First-principles data

| Formula | Space group | Method | Modulus of rigidity (Hill average) [GPa] | E_Hill [GPa] |
|---|---|---|---|---|
| GeSiO4 | Cmmm | GGA-PBEsol | 166.9 | 413.2 |